Simulation summary

At the r2SCAN level, body-centred cubic molybdenum (110) surface carrying one tantalum adatom per surface cell (A = 112 Å² per surface cell) shows a d(Mo–Ta), mean over bonds between added atoms and substrate of 2.64 angstrom.